Simulation summary

We ran M06-SX on SrO₂ (strontium dioxide) (#15) ([010], [001] shear strain component = +0.75%) and found that its theoretical minimum direct band gap is 5.949 eV. We ran HSE06+D3(BJ) on LuOBr (lutetium oxide bromide) (#59) and found that its theoretical minimum direct band gap is 5.807 eV and its hole effective mass (harmonic mean over directions) is 1.608 m₀.